{"compound": "Ca5Ir", "space_group": "Pnma, no. 62", "system": "r2SCAN structure, axes c < a < b", "method": "hybrid DFT (HSE06)", "specific Sharvin conductance, (001) plane [×10¹⁵ S/m²]": 0.269, "specific Sharvin conductance, (100) plane [×10¹⁵ S/m²]": 0.268, "specific Sharvin conductance, (010) plane [×10¹⁵ S/m²]": 0.263, "specific Sharvin conductance, (110) plane [×10¹⁵ S/m²]": 0.264, "specific Sharvin conductance, (101) plane [×10¹⁵ S/m²]": 0.256, "specific Sharvin conductance, (011) plane [×10¹⁵ S/m²]": 0.270}
{"compound": "Y5Ge4", "space_group": "Cmce, no. 64", "system": "r2SCAN structure, axes b < c < a", "method": "LAK", "specific Sharvin conductance, (111) plane [×10¹⁵ S/m²]": 0.253}
{"compound": "half-Heusler MgPtSb", "space_group": "F-43m", "method": "DFT (r2SCAN)", "remark": "not checked against measurements", "specific Sharvin conductance, (001) plane [×10¹⁵ S/m²]": 0.654, "specific Sharvin conductance, (110) plane [×10¹⁵ S/m²]": 0.637, "specific Sharvin conductance, (111) plane [×10¹⁵ S/m²]": 0.667, "direction-averaged specific Sharvin conductance [×10¹⁵ S/m²]": 0.653}
{"compound": "Zr5AgSb3", "space_group": "P6_3/mcm, no. 193", "system": "r2SCAN structure", "method": "DFT (r2SCAN)", "specific Sharvin conductance, (0001) plane [×10¹⁵ S/m²]": 0.397, "specific Sharvin conductance, (10-10) plane [×10¹⁵ S/m²]": 0.211, "specific Sharvin conductance, (11-20) plane [×10¹⁵ S/m²]": 0.213, "specific Sharvin conductance, (10-11) plane [×10¹⁵ S/m²]": 0.350}
{"compound": "B2 ZrRu", "space_group": "Pm-3m, no. 221", "system": "r2SCAN structure", "method": "LAK", "specific Sharvin conductance, (001) plane [×10¹⁵ S/m²]": 0.422, "specific Sharvin conductance, (110) plane [×10¹⁵ S/m²]": 0.417, "specific Sharvin conductance, (111) plane [×10¹⁵ S/m²]": 0.416}
{"compound": "TaNi2Te2", "space_group": "Pnma, no. 62", "system": "r2SCAN structure, axes b < a < c", "method": "hybrid DFT (HSE06)", "remark": "without dispersion, so weakly bound layers or chains may lie too far apart", "specific Sharvin conductance, (111) plane [×10¹⁵ S/m²]": 0.406}
{"compound": "Zr3O", "space_group": "R-3c, no. 167", "system": "r2SCAN structure", "method": "hybrid DFT (HSE06)", "specific Sharvin conductance, (0001) plane [×10¹⁵ S/m²]": 0.282, "specific Sharvin conductance, (10-10) plane [×10¹⁵ S/m²]": 0.149, "specific Sharvin conductance, (11-20) plane [×10¹⁵ S/m²]": 0.146, "specific Sharvin conductance, (10-11) plane [×10¹⁵ S/m²]": 0.168}
{"compound": "MgCuSn", "space_group": "F-43m", "method": "TASK", "remark": "not checked against measurements", "specific Sharvin conductance, (001) plane [×10¹⁵ S/m²]": 0.701, "specific Sharvin conductance, (110) plane [×10¹⁵ S/m²]": 0.684, "specific Sharvin conductance, (111) plane [×10¹⁵ S/m²]": 0.710, "direction-averaged specific Sharvin conductance [×10¹⁵ S/m²]": 0.698}